Simulation summary

ScInGaAlAs4 [Pm]; AM05; harmonic mean of the directional hole effective masses: 0.143 mₑ
orthorhombic Cd2Mg2CsAs3 [Pmmm]; WC; harmonic mean of the directional hole effective masses: 0.193 mₑ; ΔE relative to P-4m2: 0.30 meV/atom
tetragonal SnZrBa2O6 [P4/mmm]; DFT (PBEsol) (remark: doubtful); harmonic mean of the directional hole effective masses: 1.335 mₑ
ScGe3O6H3 [R3m], at 3 GPa; BLYP; harmonic mean of the directional hole effective masses: 3.500 mₑ
delafossite CuLaO2 [R-3m], -1.6% biaxial strain in the (10-10) plane; HSE06 hybrid DFT (remark: doubtful); harmonic mean of the directional hole effective masses: 2.757 mₑ
CaNb2S6 [C2/m]; MS-B86bl; harmonic mean of the directional hole effective masses: 0.812 mₑ
orthorhombic HgLi2SiSe4 [Ama2]; r2SCAN meta-GGA (remark: doubtful); harmonic mean of the directional hole effective masses: 0.687 mₑ
tetragonal GeSiO4 [P-421m]; DFT (PBEsol); harmonic mean of the directional hole effective masses: 1.277 mₑ
tetragonal zirconium titanate [I41md], at 6 GPa; LDA+U; harmonic mean of the directional hole effective masses: 1.924 mₑ
Pb5S2SeTe2 [I4mm], +2% biaxial strain in the (110) plane; DFT (PBEsol) (remark: doubtful); harmonic mean of the directional hole effective masses: 0.270 mₑ
Gd2S3-type yttrium sesquioxide, +0.8% biaxial strain in the (001) plane; DFT (PBEsol) (remark: doubtful); harmonic mean of the directional hole effective masses: 1.244 mₑ
rhombohedral InTlB2O6 [R-3], -3% biaxial strain in the (11-20) plane, other dimensions held; DFT (PBEsol); harmonic mean of the directional hole effective masses: 1.282 mₑ; E_strain: 23.18 meV/atom; mean in-plane stress σ_∥ (positive = tensile): -11.68 GPa